First-principles data

According to optB88-vdW, Ga substituting for Al in V2AlC MAX phase [P63/mmc] (1 in 8) (remark: doubtful: it includes the strain energy of another functional's geometry) has a substitutional energy of 0.1 eV.
According to DFT (LDA), a Se substitutional on S (SeS) (site 1 of 4) in 8H-ZnS (1 in 24) (remark: doubtful: it includes the strain energy of another functional's geometry) has a substitutional energy of 0.6 eV.